crystal; symmetry; system; observed; theory; remark; result
Na2HfSeO6; R-3; -; -; HISS+SOC; -; compression modulus 174 GPa
TaVIr6Al4; I4/mmm; +2.4% uniaxial strain along [001], other dimensions held; -; vdW-DF-cx; -; density of states within about 0.4 eV of the Fermi energy 0.390 states/eV per atom
Ca2PdZn3; R-3m; -; -; PBEsol; without LO-TO splitting; ω_max(Γ) 206 1/cm
KAs4O6Br; P6/mmm; on the lattice of KAs4O6Cl; -; DD-RSH-CAM; -; theoretical lowest direct band-gap energy E_dir 5.739 eV
Sc5Nb2O12; C2/m; -; -; PBEsol; -; density of states within about 0.4 eV of the Fermi energy 0.061 states/eV per atom
W2AlC; P63/mmc; -; -; TM; -; density of states within about 0.2 eV of the Fermi energy 0.680 states/eV per atom
BSe; R-3m; at 1.5 GPa; -; r2SCAN+rVV10; -; theoretical lowest direct band-gap energy E_dir 3.153 eV
NbVN2; Imm2; -; -; r2SCAN; -; enthalpy of formation -1.29 eV/atom
K2HfCl4Br2; I4/m; -; -; AM05; doubtful; directionally averaged hole effective mass (harmonic mean) 2.168 m_e
LiRhSe2; R-3m; -; -; PET-OMAD-S (machine-learned potential); -; lowest q = 0 optical phonon frequency ν_opt (minus sign if imaginary) 152.0 1/cm
NiPtAl2; P4/mmm; -; -; PET-OMat-S (machine-learned potential); -; lowest q = 0 optical phonon frequency ν_opt (minus sign if imaginary) 82.52 1/cm
rhombohedral S; -; at 2 GPa; S (native sulfur, Fddd) at ambient pressure: band gap 2.6 eV (approximate); HSE06+D3; -; theoretical VBM–CBM gap 3.10 eV